Calculated properties

Crystal, Space group, System, Functional, Remark, Result
ordered Sr₀.₅Ca₀.₅O, "P-6m2, no. 187", "(11-20) surface plane, 6.8 Å thick layer", HSE06+D3(BJ), -, electron affinity 1.14 eV
MgAgAs-type NiLuSb, -, "(110) surface plane, 10.9 Å thick layer", PBEsol, -, mean nearest-neighbour distance 2.599 Å; slab thickness between the outermost nuclei 8.941 Å; shortest interatomic contact 2.504 Å
GeHfO₄, "P2₁/m, no. 11", "(010) surface plane, 5.8 Å thick layer", PBEsol, -, γ_surf 0.33 J m⁻²
MAX-phase Ti₂CGe, -, "substitutional Sc on the Ti site, 1 of 16 replaced", PBEsol, doubtful: it includes the strain energy of another functional's geometry, ΔE_sub 0.42 eV
CoCu intermetallic, "C2/m, no. 12", "(100) surface plane, 4.0 Å thick layer", PBEsol, -, mean nearest-neighbour distance 2.369 Å; slab thickness between the outermost nuclei 2.120 Å; shortest interatomic contact 2.291 Å
zinc-blende Sn₀.₅Ge₀.₅, -, "(110) surface plane, H-terminated 11.0 Å slab", PBE, -, surface energy referenced to the bulk and molecular H₂ 0.424 J m⁻²
D03 CoFe₃, "Fm-3m, no. 225", -, PBE, -, mean atomic volume 11.6 A^3/atom
ordered BiSbSe₁.₅Te₁.₅, -, "substitutional I on the Te site (site 2 of 3) in a sheet, 1 of 6 replaced", PBEsol, -, ΔE_sub -0.01 eV
In₂NSb, "R3m, no. 160", "(11-20) surface plane, 3.9 Å thick layer", PBEsol, -, mean nearest-neighbour distance 2.254 Å; slab thickness between the outermost nuclei 3.294 Å; shortest interatomic contact 2.071 Å
Fe2Co3Pt3, P-4m2, "Cu substituting for Fe (next to 8 Co and 4 Pt), 12.5% Cu", PBE, -, density of states within about 0.4 eV of the Fermi energy 0.923 states/eV per atom; spin polarization near the Fermi level -47.33 %; total spin magnetic moment of the cell 45 μ_B; largest atomic spin magnetic moment 2.958 μ_B
ordered Cd₀.₆Zn₀.₄S, "Cm, no. 8", "(010) surface plane, 6.0 Å thick layer", PBE, -, mean nearest-neighbour distance 2.389 Å; slab thickness between the outermost nuclei 4.472 Å; shortest interatomic contact 2.274 Å
L21 Ni₂MnSb, -, "(110) surface plane, 8.4 Å thick layer", PBE, -, density of states within about 0.2 eV of the Fermi energy 0.634 states/eV per atom; spin polarization near the Fermi level -9.04 %; largest atomic spin magnetic moment 3.834 μ_B